Simulation summary

Q: What does DFT-PBE give for the (010) InGa₃AlAs₅ surface (space group Cm, No. 8) (t_film = 8.3 Å)?
A: The E_vac − E_CBM is 3.91 eV.

Q: What does DFT-HSE06 give for the (112̄0) In₂GaAsSb₂ surface (space group P3m1, No. 156) (t_film = 9.0 Å)?
A: The E_vac − E_CBM is 3.75 eV.

Q: What does AM05 give for the (111) surface of diamond cubic Si (space group Fd-3m) (18.9 Å film, hydrogen-capped)?
A: The E_vac − E_CBM is 3.83 eV.

Q: What does DFT-r2SCAN give for the (112̄0) Al₂O₃ surface (space group R3m, No. 160) (t_film = 6.0 Å)?
A: The E_vac − E_CBM is 2.09 eV.
Experimentally, Al2O3 (phase not stated) has an electron affinity of 1.92 eV.

Task: estimate the revPBE+D3(BJ) result for the (112̄0) InAlO₃ surface (space group R3c, No. 161) (t_film = 7.7 Å).
Answer: E_vac − E_CBM 4.34 eV

Q: What does DFT (LDA) give for an isolated sheet of GeC (space group P6₃/mmc, No. 194) (1-layer)?
A: The E_vac − E_CBM is 3.06 eV.

Q: What does HSE06@PBE give for the (110) LiAsSe₂ surface (space group C2/m, No. 12) (t_film = 16.2 Å) (remark: doubtful: the cells may differ in a second way, such as a distortion that only some of them made, so their differences needn't come from the stated change)?
A: The E_vac − E_CBM is 4.61 eV.

Task: estimate the DFT-PBEsol result for the (010) Li₂TiO₃ surface (space group C2/c, No. 15) (t_film = 4.3 Å).
Answer: E_vac − E_CBM 3.85 eV

Q: What does PBE+D3(BJ) give for the (001) rocksalt BaS surface (t_film = 12.9 Å)?
A: The E_vac − E_CBM is 2.10 eV.
As measured, BaS (cubic, Fm-3m) has an electron affinity of 0.84 eV (800 K).

Task: estimate the DFT (LDA) result for the (010) In₂AlAs₃ surface (space group Imm2, No. 44) (t_film = 12.6 Å).
Answer: E_vac − E_CBM 4.33 eV

Task: estimate the DFT-r2SCAN result for the (110) surface of zinc-blende MgSe (space group F-43m) (4.2 Å film).
Answer: E_vac − E_CBM 3.01 eV

Q: What does DFT-PBEsol give for the (11-20) surface of KO3Br (space group R3m) (9.1 Å film)?
A: The E_vac − E_CBM is 2.29 eV.

Task: estimate the DFT-r2SCAN result for the (010) TaVO₅ surface (space group P2₁/m, No. 11) (t_film = 9.3 Å).
Answer: E_vac − E_CBM 5.21 eV

Task: estimate the DFT-HSE06 result for the (010) GeSiN₂O surface (space group Cm, No. 8) (t_film = 7.5 Å).
Answer: E_vac − E_CBM 4.48 eV

Q: What does DFT-PBEsol give for an isolated sheet of Sn₂ZrPtS₄Se₄?
A: The E_vac − E_CBM is 5.29 eV.

Task: estimate the PBE0@PBE result for the (010) surface of InAlPAs (space group Pm) (14.3 Å film).
Answer: E_vac − E_CBM 3.78 eV